First-principles data

According to r2SCAN meta-GGA, the O–O complex (O_i–O_i) in monoclinic zirconium dioxide (P21/c) (charge +2, atom: Zr with 8 O at 2.08 to 2.35 Å, 2.2 Å from the defect) has a ground-state partial charge on zirconium from Bader analysis of 2.66 e and a change in Zr Bader charge relative to the perfect crystal of 0.00 e.